First-principles data

[PBEsol] (11-20)-oriented TiW2CN2 surface (P-6m2), 7.2 Å slab: vacuum work function = 4.44 eV
[PBE+D3(BJ)] SnPt2Se6 (P-3m1), As atom occupying a Se lattice site (As_{Se}) (site 2 of 3), sublattice concentration 1/24: a-axis lattice constant = 3.803 Å, cell length c = 15.33 Å, avg. dopant–NN distance (3 neighbors) = 2.684 Å, volumetric strain based on volume per atom = -1.405 %
[PBEsol] TiSiC2 (P3m1), Ta atom occupying a Ti lattice site (Ta_{Ti}) (site 3 of 4), sublattice concentration 1/12: substitutional energy = 0.79 eV
[PBEsol] AlBN2 (R3m), (11-20) surface, 14.2 Å film (remark: doubtful: the cells may differ in a second way, such as a distortion that only some of them made, so their differences needn't come from the stated change): E_surf = 0.88 J/m²
[HSE06] (010)-oriented wolframite InTaO4 surface (P2/c), 11.6 Å slab: calculated band gap E_g = 4.76 eV
[optB86b-vdW] In3GaTe3Se (Immm): density of states within about 0.4 eV of the Fermi energy = 0.411 states/eV per atom
[PBE+D3(BJ)] InSe, 2D sheet: electron affinity χ = 4.28 eV
[PBE] Ni, (111)-oriented slab, approx. thickness 12 Å, Cu instead of the outermost Ni: mean distance to the closest neighbouring atom = 2.484 Å, z_max − z_min of the atomic positions = 10.24 Å, substituent–host NN distance in the slab = 2.529 Å
[r2SCAN] Al6P2AsSb3 (Pmm2): a-axis lattice constant = 4.146 Å, b = 4.146 Å, cell length c = 17.54 Å
[LDA] SnBiSbTe4 (R3m), 2D sheet, 2L (remark: doubtful): electron affinity χ = 4.58 eV
[PBE] (11-20)-oriented wurtzite BN surface, 3.8 Å slab: electron affinity χ = 4.03 eV; vs expt.: BN (cubic, F-43m): electron affinity -0.3 eV
[PBE] Pd2Pt4Ge3 (Amm2): E_form = -0.44 eV per atom